First-principles data

Q: What does MACE-MPA-0+D3(BJ) (machine-learned potential) give for Hf substituting for Ti (site 2 of 3) in Ti4Pt4Ge3Si (Amm2) (1 in 8)?
A: The ΔE_sub is -0.34 eV.

Task: estimate the revPBE result for Cl_O (site 2 of 3) in magnesium metasilicate (C2/m) (1/18 substitution) (remark: doubtful: it includes the strain energy of another functional's geometry).
Answer: ΔE_sub 5.52 eV

Task: estimate the r²SCAN+D3(BJ)-ATM result for Y substituting for Th in ThSbTe (P4/nmm) (1 in 8) (remark: doubtful: it includes the strain energy of another functional's geometry).
Answer: ΔE_sub -0.51 eV

Task: estimate the DFT (PBEsol) result for Mo_Nb (site 2 of 4) in ordered NbAs₀.₅P₀.₅ (P1) (1/12 substitution).
Answer: ΔE_sub 0.86 eV

Q: What does DFT (PBEsol) give for W_Ta in scandium tantalate (I4₁md) (1/6 substitution)?
A: The ΔE_sub is 3.52 eV.

Task: estimate the DFT (PBEsol) result for Mg_In (next to 1 As and 3 P) in In₆P₅As (C222) (1/12 substitution) (remark: doubtful: it includes the strain energy of another functional's geometry).
Answer: ΔE_sub 0.28 eV

Q: What does DFT (PBE) give for Ti_Sc in Sc₂AlN₃ (Immm) (1/10 substitution)?
A: The ΔE_sub is 0.33 eV.

Q: What does DFT (LDA) give for Cl_S (site 1 of 2) in 3R-tungsten disulphide (1/32 substitution) (remark: doubtful: it includes the strain energy of another functional's geometry)?
A: The ΔE_sub is 1.51 eV.

Q: What does PET-MAD-S 1.6 (machine-learned potential) give for N_C in Zr₂AlC MAX phase (P6₃/mmc) (1/8 substitution)?
A: The ΔE_sub is -2.02 eV.

Q: What does DFT (PBEsol) give for In_Sn in NaSnN (P6₃mc) (1/8 substitution)?
A: The ΔE_sub is 0.95 eV.

Task: estimate the PET-OMat-S (machine-learned potential) result for As_P in β-trilithium phosphate (1/4 substitution).
Answer: ΔE_sub 4.00 eV

Task: estimate the PBE+D3(BJ) result for Cl_S in ordered SnS₀.₅Se₁.₅ (P2/m) (1/4 substitution).
Answer: ΔE_sub -0.59 eV

Q: What does PET-OMAD-S+D3(BJ) (machine-learned potential) give for Sr substituting for Mg in CaMg3O8 (R-3) (1 in 12)?
A: The ΔE_sub is -0.10 eV.

Q: What does DFT (LDA) give for Ga_Mg in ilmenite magnesium metastannate (1/8 substitution) (remark: doubtful: it includes the strain energy of another functional's geometry)?
A: The ΔE_sub is 3.12 eV.

Q: What does PET-OMAD-S (machine-learned potential) give for Zr_Sc (site 2 of 2) in Sc₆CdIn (P6̄m2) (1/18 substitution)?
A: The ΔE_sub is 0.18 eV.

Q: What does PET-OMat-S (machine-learned potential) give for As substituting for S (site 1 of 6) in Cd5HgS6 (P3m1) (1 in 18)?
A: The ΔE_sub is 2.03 eV.

Task: estimate the DFT (r2SCAN) result for O substituting for N (site 4 of 4) in alpha-Si3N4 (P31c) (1 in 16).
Answer: ΔE_sub 1.73 eV

Q: What does PET-OMAD-S (machine-learned potential) give for Si_Al (site 1 of 3) in ordered In₀.₅Al₁.₅O₃ (R3) (1/12 substitution)?
A: The ΔE_sub is 1.82 eV.

Task: estimate the WC result for Zn substituting for B in calcite-type AlBO3 (R-3c) (1 in 8) (remark: doubtful: it includes the strain energy of another functional's geometry).
Answer: ΔE_sub 6.34 eV

Task: estimate the PET-OMat-S (machine-learned potential) result for Pt substituting for Ag (site 2 of 3) in Ag5In3 (P-3m1) (1 in 20).
Answer: ΔE_sub 0.06 eV

Q: What does DFT (PBEsol) give for a vanadium substitutional on Mo (site 1 of 2) in CaPbMo₂O₈ (I4̄) (1/4 substitution)?
A: The ΔE_sub is 0.50 eV.

Task: estimate the DFT (LDA) result for Br substituting for Se (next to 3 Ti) in HfTiSe4 (P-3m1) (1 in 16) (remark: doubtful: it includes the strain energy of another functional's geometry).
Answer: ΔE_sub -0.85 eV

Q: What does DFT (PBEsol) give for P_S (6-fold site) in a sheet of GeBi₂S₂Te₂ (1/8 substitution)?
A: The ΔE_sub is 1.22 eV.

Q: What does DFT (PBEsol) give for Sb_Mg in spinel MgRh₂O₄ (1/4 substitution)?
A: The ΔE_sub is 4.93 eV.

Q: What does PET-OMat-S (machine-learned potential) give for Ta substituting for Zr in HfZr2N3 (P-3m1) (1 in 8)?
A: The ΔE_sub is 1.79 eV.

Q: What does PET-OMat-S (machine-learned potential) give for Ta_Ti in rock-salt titanium monocarbide (Fm3̄m) (1/16 substitution)?
A: The ΔE_sub is -0.17 eV.

Task: estimate the DFT (r2SCAN) result for P substituting for O (next to 1 Si) in sillimanite (Al2SiO5) (Pnma) (1 in 20).
Answer: ΔE_sub 8.82 eV

Task: estimate the DFT (r2SCAN) result for Ag_Pd in CaPdBr₆ (R3̄) (1/4 substitution) (remark: doubtful: it includes the strain energy of another functional's geometry).
Answer: ΔE_sub 1.70 eV

Task: estimate the MACE-MPA-0 (machine-learned potential) result for Na substituting for Ca in CaPd5 (P6/mmm) (under +1.6% of biaxial strain in the (0001) plane, 1 in 6).
Answer: ΔE_sub 2.23 eV

Task: estimate the DFT (r2SCAN) result for Ga_Au in L12 AuAg₃ (Pm3̄m) (1/8 substitution).
Answer: ΔE_sub 0.26 eV

Q: What does MACE-MPA-0 (machine-learned potential) give for C_N in ordered MgSn₀.₅Si₀.₅N₂ (I4̄) (1/16 substitution)?
A: The ΔE_sub is 2.87 eV.

Q: What does SCAN give for Zr_Ti in ordered Hf₀.₇₅Ti₀.₂₅N (Pm3̄m) (1/4 substitution) (remark: doubtful: it includes the strain energy of another functional's geometry)?
A: The ΔE_sub is -0.08 eV.